Simulation summary

DFT (r2SCAN) run on amorphous oxide of In and Zn in the atomic ratio 2:1, In atom (neighbours O at 2.08, 2.11, 2.14, 2.29, 2.38 and 2.53 Å; nearest metal In at 3.15 Å; 2.24 Å from the defect) at an O vacancy (charge +2; the missing O was bonded to 3 In; nearest metals In at 2.0 Å, In at 2.0 Å, In at 2.2 Å, In at 3.4 Å and In at 3.4 Å) (remark: not checked against measurements; a learned potential made the glass; without the cell's charged background, about 0.2 eV higher per unit of positive charge; with the core hole its sign may differ) finished: initial-state indium 1s core-electron binding energy minus its mean value in the film without defects = -0.03 eV, In 1s binding energy shift in the initial-state approximation, relative to the same atom without the defect = -0.31 eV
DFT (r2SCAN) run on amorphous InGaZnO_x (In/Ga/Zn molar ratio 10/1/1), In atom (bonded to 6 O; 2.60 Å from the defect) at an O vacancy holding two H (charge +2; as one H on metal and a hydroxyl; the missing O was bonded to 2 In and 1 Ga; nearest metals Ga at 1.8 Å, In at 2.0 Å, In at 2.3 Å, In at 3.2 Å and In at 3.5 Å) (remark: not checked against measurements; a learned potential made the glass; without the cell's charged background, about 0.2 eV higher per unit of positive charge; with the core hole its sign may differ) finished: initial-state indium 1s core-electron binding energy minus its mean value in the film without defects = -0.22 eV, In 1s binding energy shift in the initial-state approximation, relative to the same atom without the defect = 0.23 eV
DFT (r2SCAN) run on amorphous oxide of In and Ga in the atomic ratio 3:1, In atom (bonded to 5 O; 3.80 Å from the defect) at interstitial H (charge +1; as a hydroxyl; nearest metals In at 2.5 Å, In at 2.7 Å, In at 2.9 Å, In at 3.0 Å and In at 3.1 Å) (remark: not checked against measurements; a learned potential made the glass; without the cell's charged background, about 0.2 eV higher per unit of positive charge; with the core hole its sign may differ) finished: initial-state indium 1s core-electron binding energy minus its mean value in the film without defects = 0.18 eV, In 1s binding energy shift in the initial-state approximation, relative to the same atom without the defect = 0.15 eV
DFT (r2SCAN) run on amorphous InGaZnO_x (In/Ga/Zn molar ratio 3/2/1), In atom (bonded to 6 O; 2.62 Å from the defect) at interstitial H (charge -1; as H on metal; nearest metals In at 1.8 Å, Ga at 1.9 Å, Ga at 2.3 Å, In at 2.6 Å and Ga at 3.7 Å) (remark: not checked against measurements; a learned potential made the glass; usually not the lowest form at this charge; includes a lasting rearrangement of the glass; without the cell's charged background, about 0.2 eV higher per unit of positive charge; with the core hole its sign may differ) finished: initial-state indium 1s core-electron binding energy minus its mean value in the film without defects = 0.14 eV, In 1s binding energy shift in the initial-state approximation, relative to the same atom without the defect = 0.06 eV
DFT (r2SCAN) run on amorphous In-Ga-Zn oxide (In:Ga:Zn = 4:1:1), In atom (bonded to 6 O; 3.98 Å from the defect) at an O vacancy with one H 3.5 Å away (charge -1; as H on metal; the missing O was bonded to 2 In and 1 Ga; the metals nearest to the vacant site are In at 1.7 Å, In at 1.8 Å, In at 2.1 Å, In at 3.0 Å and In at 3.6 Å) (remark: not checked against measurements; a learned potential made the glass; it may ionize in a larger cell; metals trap two of the electrons, and in HSE06 such forms are almost never as stable as charge +1; without the cell's charged background, about 0.2 eV higher per unit of positive charge; with the core hole its sign may differ) finished: initial-state indium 1s core-electron binding energy minus its mean value in the film without defects = 0.02 eV, In 1s binding energy shift in the initial-state approximation, relative to the same atom without the defect = 0.21 eV
DFT (r2SCAN) run on amorphous oxide of In and Zn in the atomic ratio 5:1, In atom (bonded to 6 O; 3.94 Å from the defect) at an O vacancy holding one H (charge +1; as H on metal; the missing O was bonded to 1 In and 2 Zn; nearest metals Zn at 1.8 Å, Zn at 1.9 Å, In at 2.0 Å, In at 3.2 Å and In at 3.7 Å) (remark: not checked against measurements; a learned potential made the glass; without the cell's charged background, about 0.2 eV higher per unit of positive charge; with the core hole its sign may differ) finished: initial-state indium 1s core-electron binding energy minus its mean value in the film without defects = -0.22 eV, In 1s binding energy shift in the initial-state approximation, relative to the same atom without the defect = -0.02 eV
DFT (r2SCAN) run on amorphous oxide of In and Ga in the atomic ratio 2:1, In atom (bonded to 5 O; 3.21 Å from the defect) at interstitial H (charge -1; as a hydroxyl; nearest metals Ga at 2.4 Å, In at 2.7 Å, In at 2.8 Å, Ga at 2.8 Å and In at 3.0 Å) (remark: not checked against measurements; a learned potential made the glass; it may ionize in a larger cell; metals trap two of the electrons, and in HSE06 such forms are almost never as stable as charge +1; without the cell's charged background, about 0.2 eV higher per unit of positive charge; with the core hole its sign may differ) finished: initial-state indium 1s core-electron binding energy minus its mean value in the film without defects = 0.04 eV, In 1s binding energy shift in the initial-state approximation, relative to the same atom without the defect = 0.00 eV
DFT (r2SCAN) run on amorphous In2O3 (a-In2O3), In atom (bonded to 6 O; 2.74 Å from the defect) at interstitial H (charge +1; as a hydroxyl; nearest metals In at 2.6 Å, In at 2.7 Å, In at 2.7 Å, In at 2.9 Å and In at 2.9 Å) (remark: not checked against measurements; a learned potential made the glass; without the cell's charged background, about 0.2 eV higher per unit of positive charge; with the core hole its sign may differ) finished: initial-state indium 1s core-electron binding energy minus its mean value in the film without defects = -0.03 eV, In 1s binding energy shift in the initial-state approximation, relative to the same atom without the defect = 0.22 eV